Simulation summary

At the r²SCAN level, RbCuH$_2$ (rubidium copper hydride) in Fddd, no. 70 shows an average electron effective mass of 0.43 m_e.

At the r²SCAN+U level, CuGaCrO$_4$ (copper gallium chromium oxide) in P4$_1$22, no. 91 shows an average electron effective mass of 6.40 m_e.

According to r²SCAN+rVV10, Ba$_2$SrI$_6$ (barium strontium iodide) in P$\bar{6}$2m, no. 189 has an average electron effective mass of 0.52 m_e.

At the r²SCAN+rVV10 level, Tl3La2USe6 in C2/m shows an average electron effective mass of 1.40 m_e.

At the r²SCAN+rVV10 level, LiBaAuS$_2$ (lithium barium gold sulfide) in P2/c, no. 13 shows an average electron effective mass of 0.45 m_e.

At the r²SCAN+rVV10 level, Ba2HoInS5 in Cmc21 shows an average electron effective mass of 0.35 m_e.

At the r²SCAN+rVV10 level, Au$_2$BaGeS$_2$Se$_2$ in C2, no. 5 shows an average electron effective mass of 0.35 m_e.

According to r²SCAN+U, RbMoF$_6$ (rubidium molybdenum fluoride) in Immm, no. 71 has an average electron effective mass of 30.00 m_e.

According to r²SCAN, BaO$_6$PV in P2$_1$/c, no. 14 has an average electron effective mass of 13.00 m_e.

At the r²SCAN level, CoCr2SeS3 in Imm2 shows an average electron effective mass of 2.60 m_e.

According to r²SCAN+rVV10, Ca$_3$Ga$_2$Cl$_8$ (calcium gallium chloride) in C2/m, no. 12 has an average electron effective mass of 0.75 m_e.

At the r²SCAN level, Ce1 Cu2 Np1 O2 S2 in P4mm shows an average electron effective mass of 1.20 m_e.

According to r²SCAN, Tl2UF8 in I4/mmm has an average electron effective mass of 35.00 m_e.

At the r²SCAN level, beryllium polyphosphate (BeP$_2$O$_6$) in P2$_1$/c, no. 14 shows an average electron effective mass of 0.57 m_e.

At the r²SCAN level, Na$_2$LiF$_3$ (sodium lithium fluoride) in Immm, no. 71 shows an average electron effective mass of 0.64 m_e.

At the r²SCAN+rVV10 level, NbS2I2 in P-1 shows an average electron effective mass of 1.30 m_e.

At the r²SCAN level, Cu4NiSi2S7 in P1 shows an average electron effective mass of 6.50 m_e.

At the r²SCAN+rVV10 level, Ba$_3$Al$_2$P$_4$ (barium aluminum phosphide) in Pnma, no. 62 shows an average electron effective mass of 1.10 m_e.

According to r²SCAN+U, Rb$_2$CuCoCl$_6$ (rubidium copper cobalt chloride) in C2/m, no. 12 has an average electron effective mass of 2.10 m_e.

At the r²SCAN level, Na$_4$BiInO$_6$ (sodium bismuth indium oxide) in C2, no. 5 shows an average electron effective mass of 0.41 m_e.

According to r²SCAN+rVV10, La$_3$YSe$_6$ (lanthanum yttrium selenide) in Pnnm, no. 58 has an average electron effective mass of 0.49 m_e.

According to r²SCAN+U, CaNi$_2$O$_4$ (calcium nickel oxide) in P2/c, no. 13 has an average electron effective mass of 2.30 m_e.

According to r²SCAN+rVV10, C$_7$H$_{13}$N$_3$O$_5$ in P2$_1$, no. 4 has an average electron effective mass of 15.00 m_e.

According to r²SCAN+rVV10, Cs$_2$ScInI$_6$ (cesium scandium indium iodide) in Fm$\bar{3}$m, no. 225 has an average electron effective mass of 3.70 m_e.

At the r²SCAN+rVV10 level, Rb3Nb2AsSe11 in Cc shows an average electron effective mass of 1.60 m_e.

At the r²SCAN level, yttrium orthoborate (YBO$_3$) in Pnma, no. 62 shows an average electron effective mass of 0.73 m_e.

According to r²SCAN+rVV10, ordered Rb$_{1.5}$Na$_{0.5}$AgBi in Pm, no. 6 has an average electron effective mass of 0.22 m_e.

At the r²SCAN level, Cs$_4$Zn$_2$PbSn intermetallic in Amm2, no. 38 shows an average electron effective mass of 0.66 m_e.

According to r²SCAN+U, B$_2$CoCu$_2$O$_6$ in P2$_1$/c, no. 14 has an average electron effective mass of 13.00 m_e.

At the r²SCAN+rVV10 level, BaAc$_2$MnS$_5$ (barium actinium manganese sulfide) in I4/mcm, no. 140 shows an average electron effective mass of 0.54 m_e.

According to r²SCAN+rVV10, Cs$_2$BeCrSe$_4$ (cesium beryllium chromium selenide) in Fddd, no. 70 has an average electron effective mass of 2.80 m_e.

At the r²SCAN+U level, K2UBr5 in Pnma shows an average electron effective mass of 7.60 m_e.